Simulation summary

| Formula | Symmetry | System | Theory | Remark | Result |
|---|---|---|---|---|---|
| sodium aluminum silicide (NaAlSi) | P4/nmm, #129 | (100) facet, t_film = 10.2 Å | r²SCAN | doubtful: it includes the strain energy of another functional's geometry | E_surf 0.71 J m-2 |
| MgPt2Al | P21 | (001) surface, 14.9 Å film | rev-vdW-DF2 | - | WF 4.28 eV |